DFT results

formula	space group	case	theory	result	experiment
Sc3AlSi2	Cmcm	-	r²SCAN	cell volume per atom 19.1 Å^3/atom	-
Sc2Mn3Ir	C2/m, no. 12	-	r²SCAN	calculated density 7.60 g/cc; decomposition energy (negative if stable) -21 meV per atom; crystal binding energy relative to isolated atoms 4.61 eV atom⁻¹; DOS at E_F 0.73 per eV per atom	-
La6Pd13Zn4	Im-3m, no. 229	-	r²SCAN	modulus of elasticity in shear 37 GPa; modulus of elasticity 98 GPa	-
SrMgF4	Cmc21	-	r²SCAN	formation energy -4.02 eV atom⁻¹	-
SrBi2O4	C2/m, no. 12	-	r²SCAN	clamped-ion permittivity ε_∞ computed with the r2SCAN functional 4.66	-
Fe3In	Pm-3m, no. 221	(1 1 0) surface plane	r²SCAN	E_surf 1.64 J m⁻²	-
CaRuO4	P-1, no. 2	neutral V_O, O-rich limit	r²SCAN	E_form 2.26 eV	-
Co2TaGa	Fm-3m, no. 225	(1 1 0) surface plane	r²SCAN	r2SCAN molecular adsorption energy of H2 -0.45 eV	-
X2-Y2SiO5	C2/c	Sb on Si's site	the study of a defect (r²SCAN, against HSE06's band edges)	mid-gap defect formation energy in the most favourable chemical-potential limit 2.50 eV	-
BaSb2O(BO3)2	P63/m, no. 176	-	r²SCAN	cell volume per atom 14.2 Å^3/atom	-
BaInSb	P4/nmm	-	r²SCAN+rVV10	calculated density 5.21 g/cc; decomposition energy (negative if stable) 193 meV per atom; crystal binding energy relative to isolated atoms 3.28 eV atom⁻¹; DOS at E_F 0.35 per eV per atom	-
Ni2SbAsO6	P-1, no. 2	-	r²SCAN+U+rVV10	net magnetization 0.00 μ_B/atom	-
Sc4Ni3Ga	R-3m	-	r²SCAN	cell volume per atom 16.4 Å^3/atom	-
Sr2BiV3O11	P-1, no. 2	(1 0 1) surface plane	r²SCAN+U	E_surf 0.46 J m⁻²	-
Se4N4	C2/c	-	r²SCAN+rVV10	calculated density 4.26 g/cc; decomposition energy (negative if stable) 832 meV per atom; crystal binding energy relative to isolated atoms 2.94 eV atom⁻¹	density 4.2 g/cm³ (monoclinic)
Ag7Cd4CrSi4S16	P1, no. 1	-	r²SCANh	cell volume per atom 22.1 Å^3/atom	-
α-calcium metasilicate	C2/c, no. 15	-	r²SCAN	self-trapped hole (STH) level above E_v 2.76 eV; self-trapped hole (STH) binding energy 1.052 eV	-
Cs3Tb2Br9	R-3c, no. 167	-	r²SCAN+rVV10	bulk modulus K 16 GPa	-
LiNbO3-type manganese(II) titanate	-	-	r²SCAN+U+rVV10	calculated direct gap E_g^dir 2.36 eV	-
Ti6ZnSn	P-6m2, no. 187	-	r²SCAN	maximum local moment m_max 0.39 μB; net magnetization 0.01 T; absolute spin polarisation at the Fermi level 4 %	-
Fe8Al3	R-3m	-	r²SCAN	Wulff shape elongation 1; flatness of the equilibrium crystal shape 1; ⟨γ⟩_Wulff 2.199 J m⁻²; energy of formation for a particle 5 nanometres in size 0.035 eV atom⁻¹; Wadell sphericity of the Wulff polyhedron 0.96	-
BaGa2SiS6	P1	-	r²SCAN+rVV10	formation energy -1.24 eV atom⁻¹	-
Ba7B4S13	C2/c, no. 15	-	r²SCAN+rVV10	calculated density 3.84 g/cc; decomposition energy (negative if stable) -22 meV per atom; crystal binding energy relative to isolated atoms 5.13 eV atom⁻¹	-
copper cadmium germanium sulfide	Pc, no. 7	-	DD-r²SCANH with spin-orbit coupling	DD-r2SCANH minimum direct gap minus fundamental gap 0.00 eV	-